Computed values

NiRhIr in I4mm by r2SCAN → Ni 3d PDOS per atom integrated over occupied states 8.7, DOS-weighted average of E − E$_F$ over occupied Ni 3d states -1.97 eV, Rh 4d PDOS per atom integrated over occupied states 8.2, DOS-weighted average of E − E$_F$ over occupied Rh 4d states -3.19 eV, Ir 5d PDOS per atom integrated over occupied states 7.9, DOS-weighted average of E − E$_F$ over occupied Ir 5d states -3.82 eV
Sr$_2$NiGa$_3$ in Pmm2 by r2SCAN → Ni 3d PDOS per atom integrated over occupied states 9.0, DOS-weighted average of E − E$_F$ over occupied Ni 3d states -1.49 eV, Ga 4s PDOS per atom integrated over occupied states 1.3, DOS-weighted average of E − E$_F$ over occupied Ga 4s states -6.25 eV, Ga 4p PDOS per atom integrated over occupied states 2.6, DOS-weighted average of E − E$_F$ over occupied Ga 4p states -1.97 eV
K$_2$CeNb$_5$O$_{15}$ in P4/mbm by r2SCAN+U → Nb 4d PDOS per atom integrated over occupied states 2.5, occupied Nb 4d band center relative to the valence band maximum -5.69 eV, O 2p PDOS per atom integrated over occupied states 4.9, occupied O 2p band center relative to the valence band maximum -4.18 eV
Cs$_2$NaCo(CN)$_6$ in P2$_1$/c by r2SCAN → N 2p PDOS per atom integrated over occupied states 3.6, occupied N 2p band center relative to the valence band maximum -1.90 eV